formula & space group & case & theory & result \\
\hline
ordered W$_{0.5}$Mo$_{0.5}$SeS & P-6m2, No. 187 & niobium-on-molybdenum substitution & HSE06 & transition level above valence band (0/-1) 0.09 eV; transition level below conduction band (0/-1) 1.17 eV \\
SnBeAg$_2$S$_4$(100) slab & I-4, No. 82 & terminated by S over S & r2SCAN & outer atoms move out from slab middle (S) 0.13 Å \\